Simulation summary

## HfO4Zr (space group Pc), point defect Ge_Hf, spin magnetic moments of 1 and 0 μB in charge states -1 and -2, respectively
HSE06 results
remark: one charge is never the lowest (negative U)
mass-weighted displacement ΔQ between the charge states (-1/-2): 2.17 amu^½ Å
largest displacement of an atom between the charge states (-1/-2): 0.17 Å

## rutile (O2Ti), point defect Hg_Ti, net magnetization 0 μB (q = 0), 1 μB (q = -1), metastable geometry for q = -1
r2SCAN results
remark: one charge is never the lowest (negative U); one charge would lose its carrier to a band; depends on the cell's size
mass-weighted displacement ΔQ between the charge states (0/-1): 1.08 amu^½ Å
largest displacement of an atom between the charge states (0/-1): 0.05 Å

## sinoite (N2OSi2), point defect Cr_Si, spin magnetic moments of 1 and 2 μB in charge states +1 and 0, respectively
HSE06 results
mass-weighted displacement ΔQ between the charge states (+1/0): 1.20 amu^½ Å
largest displacement of an atom between the charge states (+1/0): 0.12 Å

## diamond cubic Si (space group Fd-3m), In on Si's site next to Pt on Si's site, net spin 0 μB at charge +1 and 1 μB at charge 0
r2SCAN results
mass-weighted displacement ΔQ between the charge states (+1/0): 2.63 amu^½ Å
largest displacement of an atom between the charge states (+1/0): 0.14 Å

## AlN, nearest-neighbor Si_Al–V_Al pair, spin magnetic moments of 3 and 2 μB in charge states +1 and 0, respectively
DD-r2SCAN results
remark: the spin is unsure
mass-weighted displacement ΔQ between the charge states (+1/0): 1.06 amu^½ Å
largest displacement of an atom between the charge states (+1/0): 0.10 Å

## cubic O3Sc2 (space group Ia-3), point defect V_Sc, Sc site, CN = 6 (O), d_avg = 2.12 Å, M = 1 μB (q = +2), 0 μB (q = +1)
HSE06 results
remark: the same atoms are lower as another defect; the spin is unsure; may be a broken-symmetry spin state
mass-weighted displacement ΔQ between the charge states (+2/+1): 2.04 amu^½ Å
largest displacement of an atom between the charge states (+2/+1): 0.17 Å

## alpha-Al2O3 (space group R-3c), point defect Ta_i, spin magnetic moments of 2 and 1 μB in charge states +1 and 0, respectively
r2SCAN results
mass-weighted displacement ΔQ between the charge states (+1/0): 4.63 amu^½ Å
largest displacement of an atom between the charge states (+1/0): 0.55 Å

## m-HfO2, nearest-neighbor V_O–H_i pair, O site type: 3 × Hf at mean 2.08 Å, spin polarization 1 μB at q = +2 and 0 μB at q = +1, metastable minimum used for q = +2
DD-r2SCAN results
remark: one charge is never the lowest (negative U); the pair isn't bound at some charges
mass-weighted displacement ΔQ between the charge states (+2/+1): 3.38 amu^½ Å
largest displacement of an atom between the charge states (+2/+1): 0.15 Å

## Ga_Si near the SiO2/GaN polar-face interfaces, 2.0 Å from the Ga-face GaN (0001) interface (interface 1) into the amorphous SiO2, bonded to 4 O
HSE06 results
remark: one site in one model; involves a charge at which the stack's own anions bond to each other; this method missed its lab check; includes rebonding
mass-weighted displacement ΔQ between the charge states (+1/0): 4.7 amu^½ Å

## β-Si3N4 (space group P63/m), C on Si's site next to Ti on Si's site, net spin 0 μB at charge 0 and 1 μB at charge -1, in a metastable form at charge 0
r2SCAN results
mass-weighted displacement ΔQ between the charge states (0/-1): 1.00 amu^½ Å
largest displacement of an atom between the charge states (0/-1): 0.09 Å

## MgO (space group Fm-3m), Hf on Mg's site, net spin 1 μB at charge +1 and 2 μB at charge 0
r2SCAN results
mass-weighted displacement ΔQ between the charge states (+1/0): 1.44 amu^½ Å
largest displacement of an atom between the charge states (+1/0): 0.11 Å

## P vacancy near the Al2O3/In-terminated InP(001) interface, 1.9 Å into the InP from interface 2, the lower cation-terminated (001) face of InP against Al2O3, at a site bonded to 4 In
HSE06 results
remark: one site in one model; the defect moves or rebonds away from this site; includes a wider rearrangement of the stack; this method missed its lab check; includes rebonding
mass-weighted displacement ΔQ between the charge states (+3/+1): 18.7 amu^½ Å

## interstitial H near the interfaces of ZrO2 over SiO2 on Si(001), 0.4 Angstrom into the amorphous ZrO2 layer from interface 2, the first SiO2–ZrO2 interface, bonded to 1 O at charge +1, to 2 Zr at charge -1
HSE06 results
remark: one site in one model; one charge is only metastable; includes a wider rearrangement of the stack; the H stays a proton, with its electrons on the stack's own atoms; this method missed its lab check; includes rebonding
mass-weighted displacement ΔQ between the charge states (+1/0): 11.8 amu^½ Å

## interstitial H near the interface of SiO2 on 4H-SiC(11-20), 2.2 Å into the amorphous SiO2 from interface 1, bonded to 1 O at charge +1, bonded to 1 O at charge -1
HSE06 results
remark: one site in one model; includes a wider rearrangement of the stack; the defect moves or rebonds away from this site; the H stays a proton, with its electrons on the stack's own atoms; its depth differs with its charge; this method missed its lab check; includes rebonding
mass-weighted displacement ΔQ between the charge states (+1/-1): 10.7 amu^½ Å

## 4H-CSi, nearest-neighbor B_C–V_Si pair, hexagonal C site plus cubic (k) Si site, M(q = -2) = 1 μ_B, M(q = -3) = 0 μ_B
HSE06 results
remark: the same atoms are lower as another defect
mass-weighted displacement ΔQ between the charge states (-2/-3): 0.70 amu^½ Å
largest displacement of an atom between the charge states (-2/-3): 0.07 Å

## monoclinic ZrO2 (space group P21/c), Ag on Zr's site, net spin 1 μB at charge -2 and 0 μB at charge -3
r2SCAN results
mass-weighted displacement ΔQ between the charge states (-2/-3): 4.52 amu^½ Å
largest displacement of an atom between the charge states (-2/-3): 0.40 Å